Computed values

* wurtzite Ga$_{0.75}$Sc$_{0.25}$N containing 8.33 at.% lanthanum relative to total cations, fully relaxed Ga$_{32}$Sc$_{12}$La$_4$N$_{48}$ supercell, one special quasi-random structure: HSE06 (remark: not checked against measurements) electromechanical coupling kt² 9.6 %
* wurtzite GaN containing 33.3 at.% scandium relative to total cations, fully relaxed Ga$_{32}$Sc$_{16}$N$_{48}$ supercell, one special quasi-random structure: r2SCAN+rVV10 (remark: not checked against measurements) electromechanical coupling kt² 10.1 %
* wurtzite ZnO with Li on 8.33% of the cation sites and Ga on 8.33% of the cation sites, stress-free, one quasi-random Zn40Li4Ga4O48 cell: LDA (remark: not checked against measurements) electromechanical coupling kt² 8.3 %
* wurtzite AlN containing 8.33 at.% lanthanum relative to total cations, film orientation (0001), -2% biaxial strain, Al$_{44}$La$_4$N$_{48}$ simulation cell, one quasi-random structure: r2SCAN (remark: the same calculation in r2SCAN+rVV10 missed its lab check) electromechanical coupling kt² 3.3 %